{"formula": "rock salt GaN with Cr on 4.17% of the cation sites", "case": "stress-free, one quasi-random Ga46Cr2N48 cell", "xc": "r²SCAN+rVV10", "remark": "not checked against measurements", "unit-cell edge length a [angstrom]": 4.208}
{"formula": "polar Pca2₁ phase of Hf0.75Zr0.25O2 with 6.25 cat.% Al and compensating vacancies on 1.56% of O sites", "case": "zero external stress, random alloy modelled by one Hf23Zr7Al2O63 SQS", "xc": "PBEsol", "remark": "not checked against measurements", "unit-cell edge length a [angstrom]": 5.226, "lattice constant b [angstrom]": 5.005, "c-axis lattice constant [angstrom]": 5.038}
{"formula": "magnesium and germanium co-doped GaN, rocksalt phase, at 12.5% and 12.5% of the cation sites, respectively", "case": "zero external stress, random alloy modelled by one Ga36Mg6Ge6N48 SQS", "xc": "r²SCAN+rVV10", "remark": "not checked against measurements", "unit-cell edge length a [angstrom]": 4.216}
{"formula": "layered hexagonal (held flat) AlN with Be on 25% of the cation sites and Hf on 25% of the cation sites", "case": "stress-free, one quasi-random Al24Be12Hf12N48 cell", "xc": "PBEsol", "remark": "not checked against measurements", "unit-cell edge length a [angstrom]": 3.333, "c-axis lattice constant [angstrom]": 4.350}
{"formula": "zinc-blende-phase GaN alloyed with As on 2.08% of the anion sublattice", "case": "Ga48N47As cell at its equilibrium lattice parameters", "xc": "r²SCAN", "remark": "not checked against measurements", "unit-cell edge length a [angstrom]": 4.522}
{"formula": "cation-deficient rocksalt Zn0.67Mg0.33O with 2.08% Ce and 2.08% compensating vacancies on the cation sublattice", "case": "zero external stress, random alloy modelled by one Zn30Mg16CeO48 SQS", "xc": "r²SCAN+rVV10", "remark": "not checked against measurements", "unit-cell edge length a [angstrom]": 4.254}
{"formula": "zinc blende ZnO with Na on 4.17% of the cation sites and Y on 4.17% of the cation sites", "case": "stress-free, one quasi-random Zn44Na2Y2O48 cell", "xc": "PBEsol", "remark": "not checked against measurements", "unit-cell edge length a [angstrom]": 4.590}
{"formula": "(Sr, Hf) co-doped layered hexagonal GaN with 8.33% Sr and 8.33% Hf on the cation sites, layers held flat", "case": "zero external stress, random alloy modelled by one Ga40Sr4Hf4N48 SQS", "xc": "LDA", "remark": "not checked against measurements", "unit-cell edge length a [angstrom]": 3.394, "c-axis lattice constant [angstrom]": 4.679}